We ran PBEsol on rhombohedral Bi1 In5 Sb4 in R3m, #160 (under uniaxial strain of +2.25% in the [0001] direction) and found that its unit-cell edge length a is 4.620 Å, its lattice parameter c is 58.01 Å, its mass per unit volume is 5.902 g/cm3, its average distance from each atom to its closest neighbor is 2.845 Å, its distance from antimony to the closest atom in its first coordination shell is 2.839 Å and its maximum first-shell bond length around antimony is 2.858 Å.
When cubic In2 Lu1 Tm1 in Fm$\bar{3}$m, #225 is calculated with PBE, the unit-cell edge length a is 7.496 Å, the mass per unit volume is 9.044 g/cm3 and the average distance from each atom to its closest neighbor is 3.246 Å.